Calculated properties

| Crystal | Case | Method | Remark | Result |
|---|---|---|---|---|
| an extra Ga atom in hydrogenated amorphous silicon, with 10% H | Fermi level at mid-gap | DD-PBE0 on r2SCAN geometries | not checked against measurements; a learned potential made the glass; the cell was lower at charge 0, which isn't counted | most stable charge state 1 e |
| [Fe(NH₃)₂(OH)(H₂O)₂]⁺(aq) | trigonal bipyramidal, quintet | ωB97M-V/SMD//B3LYP-D4 with no outer waters | - | HOMO energy -8.336 eV; lowest unoccupied molecular orbital (LUMO) energy (state may be diffuse) 0.585 eV; ΔG_solv (implicit solvent) -314.6 kJ/mol; total dipole moment (COM origin) 6.72 D |
| B₂H₆/hydroxylated m-ZrO₂(-111), bridging OH density 4.5 nm⁻² | coverage 0.75 per nm², reacted: 1 of its B on 1 O, 1 of its H on 1 Zr, 1 of its B on 1 Zr, rearranged, and in the adsorbate 1 B-H bond opened, and in the surface 1 Zr-O bond opened and 1 Zr-O bond formed | r2SCAN+rVV10 | not checked against measurements; other products may be lower | reaction energy for chemisorption from the gas, with reaction at the surface (negative = exothermic) -1.25 eV |
| HfF4(100) | reaction Hf(acnac)2* + 2 F* → Hf vacancy + HfF2(acnac)2(g) (acnac = 4-iminopent-2-en-2-olate) at a top Hf atom (originally bonded to 6 F), 1.52 nm² cell | HSE06-D3(BJ)//r2SCAN+rVV10 | not checked against measurements; a state may be metastable | etch product desorption energy 3.66 eV |
| α-cristobalite SiO2(101) with 4.9 single silanols per nm² | reaction O-SiMe2(NMe2)* + O3 → O-SiMe(NMe2)(CH2-OOOH)* (oxidant's insertion; following O-H* + SiMe2(NMe2)2 → O-SiMe2(NMe2)* + HNMe2; the grafted Si is bonded to one O of the surface), 1.63 nm² cell | HSE06-D3(BJ)//r2SCAN+rVV10 | not checked against measurements | reaction energy with the separated reactants as the zero of energy, to the product -1.73 eV; reaction energy at the most stable site found, from separated reactants to product -2.06 eV |
| amorphous Ga2O3 | Ga atom (bonded to 5 O; to 6 O without the defect; 2.26 Å from the defect) at an O vacancy holding one H (charge -1; as H on metal; the missing O was bonded to 4 Ga; nearest metals Ga at 1.9 Å, Ga at 2.1 Å, Ga at 2.2 Å, Ga at 2.3 Å and Ga at 3.2 Å) | r²SCAN | such values missed their lab check; a learned potential made the glass; metals trap two of the electrons, and in HSE06 such forms are almost never as stable as charge +1 | ⁷¹Ga quadrupolar coupling constant C_Q -19.4 MHz; η (EFG) 0.43 |
| near-interfacial (V_O + N) defect in the a-Al₂O₃/bixbyite In₂O₃(001) heterostructure | 0.0 Å into the bixbyite In2O3 from interface 1 | HSE | one site in one model; this method missed its lab check | 0/-1 ionization level above the VBM of bixbyite In₂O₃ 2.07 eV |
| rock-salt TiC | - | GGA-PBEsol | not checked against measurements | combined area of the spin-up and spin-down Fermi surfaces 13.1 Å⁻²; average Fermi velocity 6.21 ×10⁵ m/s; g(E_F), electronic density of states per atom at the Fermi level 0.144 states/(eV atom) |
| bare Ru(0001) surface versus a methylated amorphous SiO₂ surface used to model SiOCH, with 2.8 Si-CH₃ and 1.4 OH per nm² | initial uptake of (ethylcyclopentadienyl)(pyrrolyl)ruthenium after the inhibitor (dimethylamino)trimethylsilane (100 Pa; a full layer wherever it stays), precursor at 10 Pa | transition-state theory on rev-vdW-DF2//r2SCAN+rVV10 (no better than guessing on published processes) | this method missed its lab check on sticking probabilities; first steps on ideal surfaces, not a film's selectivity; one patch of a glass that a learned potential made; the limits are for a further step that takes 1 s or no time; the slab may have a lower form; this approach missed its lab check on selectivity; uptake on Ru(0001) is rough; uptake on SiOCH is rough | lower limit of log_10[R_uptake(Ru(0001))/R_uptake(SiOCH)] at 150 °C 10.3; lower limit of log_10[R_uptake(Ru(0001))/R_uptake(SiOCH)] at 250 °C 7.3; lower limit of log_10[R_uptake(Ru(0001))/R_uptake(SiOCH)] at 350 °C 5.3; upper end of the range of log10(rate on Ru(0001) / rate on SiOCH) for uptake at 150 °C 13.9; upper end of the range of log10(rate on Ru(0001) / rate on SiOCH) for uptake at 250 °C 10.2; upper end of the range of log10(rate on Ru(0001) / rate on SiOCH) for uptake at 350 °C 7.8 |
| gas-phase dissociation Rh(acac)(C4H6) → Rh(C4H6) + acac | acac: acetylacetonato, ligand: butadiene | ωB97M-V//ωB97X-D3(BJ) | not checked against measurements | energy required to break the bond at T = 0 K 4.23 eV |
| AlN:Ca,Zr (12.5 and 12.5 cat%, respectively), layered hexagonal structure with the layers fixed flat | stress-free, one quasi-random Al36Ca6Zr6N48 cell | r2SCAN+rVV10 | - | CN_eff(N) 4.1; mean bond distance of N to its bonded neighbours 1.994 Å |
| isolated slab with 6 metal-atom layers built from bulk P21/c HfO₂ in the (001) orientation | with 2 HCl taken up on each face per 26 Å² cell | HSE06 on r2SCAN+rVV10 geometries | this method missed its lab check; sensitive to the arrangement of H; the k-mesh can miss a band edge | ionization energy from the bulk VBM averaged over both surfaces 9.70 eV |